## Hf2NbTe2 (I4/mmm)
r2SCAN+rVV10 results
shear modulus: 38.5 GPa
modulus of elasticity in tension: 94.7 GPa
Poisson's ratio (μ): 0.23
ρ: 9.75 g/cm³
bulk modulus: 45.8 GPa
universal anisotropy index A^U: 2.6

## SrCoPdAs2 (I-4m2)
r2SCAN results
shear modulus: 33.4 GPa
modulus of elasticity in tension: 86.0 GPa
Poisson's ratio (μ): 0.29
ρ: 6.81 g/cm³
bulk modulus: 64.2 GPa
universal anisotropy index A^U: 1.1

## Ba2MgAg6Ga (R-3m)
r2SCAN results
shear modulus: 14.0 GPa
modulus of elasticity in tension: 38.2 GPa
Poisson's ratio (μ): 0.37
ρ: 6.51 g/cm³
bulk modulus: 46.6 GPa
universal anisotropy index A^U: 1.6

## Y3GaO (Cmcm)
r2SCAN results
shear modulus: 57.0 GPa
modulus of elasticity in tension: 140 GPa
Poisson's ratio (μ): 0.23
ρ: 5.55 g/cm³
bulk modulus: 85.3 GPa
universal anisotropy index A^U: 0.12

## LaNi2GeN (Cmcm)
r2SCAN results
shear modulus: 73.6 GPa
modulus of elasticity in tension: 189 GPa
Poisson's ratio (μ): 0.29
ρ: 7.80 g/cm³
bulk modulus: 148 GPa
universal anisotropy index A^U: 0.34

## Y4Te3S4 (C2/m)
r2SCAN+rVV10 results
shear modulus: 27.5 GPa
modulus of elasticity in tension: 71.0 GPa
Poisson's ratio (μ): 0.29
ρ: 4.76 g/cm³
bulk modulus: 56.5 GPa
universal anisotropy index A^U: 0.62

## SrPt8P2 (C2/m)
r2SCAN results
shear modulus: 57.8 GPa
modulus of elasticity in tension: 158 GPa
Poisson's ratio (μ): 0.36
ρ: 15.7 g/cm³
bulk modulus: 190 GPa
universal anisotropy index A^U: 0.32

## Cs4K2CuSi2O8 (P42/mnm)
r2SCAN results
shear modulus: 16.5 GPa
modulus of elasticity in tension: 43.7 GPa
Poisson's ratio (μ): 0.32
ρ: 4.26 g/cm³
bulk modulus: 41.1 GPa
universal anisotropy index A^U: 1.5

## AgAu7Al2 (I4/mmm)
r2SCAN results
shear modulus: 20.8 GPa
modulus of elasticity in tension: 59.2 GPa
Poisson's ratio (μ): 0.42
ρ: 14.2 g/cm³
bulk modulus: 125 GPa
universal anisotropy index A^U: 1.5

## Y6WTe2 (P-62m)
r2SCAN+rVV10 results
shear modulus: 34.3 GPa
modulus of elasticity in tension: 86.4 GPa
Poisson's ratio (μ): 0.26
ρ: 6.48 g/cm³
bulk modulus: 58.9 GPa
universal anisotropy index A^U: 0.51

## BaAl2P2 (P21/c)
r2SCAN results
shear modulus: 31.5 GPa
modulus of elasticity in tension: 77.9 GPa
Poisson's ratio (μ): 0.24
ρ: 3.45 g/cm³
bulk modulus: 48.7 GPa
universal anisotropy index A^U: 0.70

## WFe3 (Fm-3m)
r2SCAN results
shear modulus: 101 GPa
modulus of elasticity in tension: 262 GPa
Poisson's ratio (μ): 0.30
ρ: 11.6 g/cm³
bulk modulus: 217 GPa
universal anisotropy index A^U: 0.16

## C6H6OS4 (Cc)
r2SCAN+rVV10 results
shear modulus: 4.7 GPa
modulus of elasticity in tension: 12.5 GPa
Poisson's ratio (μ): 0.32
ρ: 1.73 g/cm³
bulk modulus: 11.4 GPa
universal anisotropy index A^U: 2.4

## SrMoMnP2 (I-4m2)
r2SCAN results
shear modulus: 37.9 GPa
modulus of elasticity in tension: 97.7 GPa
Poisson's ratio (μ): 0.29
ρ: 5.18 g/cm³
bulk modulus: 75.4 GPa
universal anisotropy index A^U: 0.75

## orthorhombic NaTaO3 (Pnma)
r2SCAN results
shear modulus: 103 GPa
modulus of elasticity in tension: 247 GPa
Poisson's ratio (μ): 0.19
ρ: 7.15 g/cm³
bulk modulus: 134 GPa
universal anisotropy index A^U: 0.17
measured: density = 7.119 g/cm³ (perovskite type, X-ray cell volume)

## ScZrRu2 (P4/mmm)
r2SCAN results
shear modulus: 82.7 GPa
modulus of elasticity in tension: 214 GPa
Poisson's ratio (μ): 0.29
ρ: 8.36 g/cm³
bulk modulus: 173 GPa
universal anisotropy index A^U: 0.47